Calculated properties

LDA run on Co2Sn3 (P-4c2), +2% (001) biaxial strain (remark: doubtful) finished: magnetization M = 0.18 μ_B/atom
HSE06 run on CuSiF6 (P-1) finished: magnetization M = 0.12 μ_B/atom